Computed values

- MgCdZnSe3 (P3m1): PBEsol K$_{0}$ 54 GPa